DFT results

crystal, symmetry, system, theory, remark, result
Co2Cu5, R-3m, "(11-20) surface, 5.0 Å film", DFT (LDA), -, calculated band gap 0.0 eV
cadmium diarsenide, #33, "(110) face, 9.9-Å-thick slab", mBEEF, -, ionization potential 4.9 eV
Bi4SeTe5, C2/m, -, DFT-PBEsol, -, lowest optical phonon at the zone centre (negative if imaginary) -49.13 cm⁻¹
magnesium tin nitride, #122, -, MACE-MPA-0+D3(BJ) (machine-learned potential), -, formation energy -0.5 eV/atom
Hf3ZrS4Se4, P2/m, "neutral Zr interstitial, 24-atom cell, from the pure elements", TM, doubtful: it includes the strain energy of another functional's geometry, formation energy -1.7 eV
ScLa4, #139, -, MVS, -, density of states within about 0.2 eV of the Fermi level 1.319 states/eV per atom
L21 AlPd2Ti, -, -, DFT-PBEsol, -, formation energy -0.8 eV/atom
Hg2Cd3S2Te3, #8, "(010) face, 4.4-Å-thick slab", DFT-r2SCAN, -, ionization potential 5.7 eV
InTlK4Cl6, #12, -, DFT (LDA), -, electron effective mass 0.59 m_e
Zr2ScMgC, #123, "In replacing Mg, sublattice concentration 1/8", DFT-PBEsol, -, density of states within about 0.4 eV of the Fermi level 0.668 states/eV per atom
andalusite (Al2SiO5), -, "Hg replacing Al (5-fold site), sublattice concentration 1/8", mBEEF, doubtful: it includes the strain energy of another functional's geometry, substitution energy 10.1 eV
Co2TiP2, #139, -, DFT-PBEsol, doubtful: it relaxed to a cell whose proportions differ from the given one's by over 8%, volume 12 Å³/atom